DFT results

wurtzite BeTe
functional: PBEsol+D3
mean atomic volume: 22 Å³ per atom

YInN2 [R-3m]
functional: DFT (PBE)
mean atomic volume: 14 Å³ per atom